Simulation summary

compound & space group & case & functional & remark & result \\
\hline
K3ZnF6 & P-1 & +3% biaxial strain in the (001) plane, other dimensions held & PBEsol & doubtful: a missing or small moment may come from starting with too little spin, or none & average DOS within approximately ±0.2 eV of the Fermi level 1.041 states/eV per atom \\
orthorhombic TiGaSi & No. 63 & ε_[010] = -0.8%, uniaxial & r²SCAN+SOC & - & average DOS within approximately ±0.2 eV of the Fermi level 0.480 states/eV per atom; strain-induced change in total energy 0.485 meV per atom; uniaxial stress (tension positive) -1.278 GPa \\